First-principles data

Within r²SCAN-L, Pt1 Ru2 Sc3 [P-3m1] is found to have a density of states within about 0.4 eV of the Fermi level of 0.415 states/eV per atom.

A substitutional Hg impurity at the In site (HgIn) in Au3 In1 Pd1 [C2/c] (1 out of 6) was studied in r²SCAN, where its density of states within about 0.4 eV of the Fermi level equals 0.280 states/eV per atom.

Mn1 Pt6 Rh1 [I4/mmm] was studied in GGA-PBEsol, where its density of states within about 0.4 eV of the Fermi level equals 1.129 states/eV per atom and its largest spin moment on one atom equals 3.881 μB.

A neutral missing Zn atom (VZn) in Au2 Ni1 Zn1 [P4/mmm] (32-atom host supercell) was studied in r²SCAN+rVV10 (remark: doubtful), where its density of states within about 0.4 eV of the Fermi level equals 0.467 states/eV per atom.

Within v2-sregTM, a substitutional La impurity at the Y site (LaY) in Ga8 Mn1 Y2 [Cmmm] (1 out of 6) is found to have a density of states within about 0.4 eV of the Fermi level of 0.448 states/eV per atom, a spin polarisation near the Fermi level of -25.88 %, a net spin moment of the cell of 5.499 μB and a largest spin moment on one atom of 2.045 μB.

Au5 Rh3 Ti1 [Imm2] was studied in LDA, where its density of states within about 0.4 eV of the Fermi level equals 0.787 states/eV per atom.

Within GGA-PBEsol, Mg8In [I4/mmm] is found to have a density of states within about 0.4 eV of the Fermi level of 0.399 states/eV per atom.

Li substituting for Be in Be2Hf [P6/mmm] (1 in 24) was studied in GGA-PBEsol, where its density of states within about 0.4 eV of the Fermi level equals 0.599 states/eV per atom.

A neutral S interstitial (S_i) in S5 Sc6 [C2/m] (33-atom host supercell) was studied in GGA-PBEsol, where its density of states within about 0.4 eV of the Fermi level equals 0.501 states/eV per atom.

A substitutional In impurity at the Ge site (InGe) in Ge1 Sc1 Zn2 [P4/mmm] (1 out of 8) was studied in HSE, where its density of states within about 0.4 eV of the Fermi level equals 0.251 states/eV per atom.

Within PBEsol+SOC, Ba substituting for Sr in SrCaN4 [C2] (1 in 4) is found to have a density of states within about 0.4 eV of the Fermi level of 0.447 states/eV per atom.

Within HSE, a substitutional Bi impurity at the Se site (BiSe) (next to 1 Au and 3 Ni) in Au1 Ni5 Se8 [I-4m2] (1 out of 16) is found to have a density of states within about 0.4 eV of the Fermi level of 0.407 states/eV per atom.

A neutral missing Pt atom (Va_Pt) (site 2 of 4) in Pt4 S1 Se9 V1 [P3m1] (45-atom host supercell) was studied in rMS-RPBEl, where its density of states within about 0.4 eV of the Fermi level equals 0.372 states/eV per atom, its spin polarisation near the Fermi level equals 24.48 %, its net spin moment of the cell equals 5.321 μB and its largest spin moment on one atom equals 1.747 μB.

Within r²SCAN+SOC, a substitutional Al impurity at the Zn site (AlZn) (site 1 of 3) in Cu1 Pd3 Sr2 Zn4 [P-4m2] (12.5% Al substitution) is found to have a density of states within about 0.4 eV of the Fermi level of 0.417 states/eV per atom.

A neutral Sc vacancy (next to 3 Ga and 4 Si) in Sc4Ga3Si [Pmm2] (32-atom cell) was studied in HSE, where its density of states within about 0.4 eV of the Fermi level equals 0.517 states/eV per atom.

Within r²SCAN+SOC, a substitutional Ag impurity at the Au site (AgAu) (site 1 of 4) in Au4 In3 Sn3 [P3m1] (1 out of 12) is found to have a density of states within about 0.4 eV of the Fermi level of 0.350 states/eV per atom.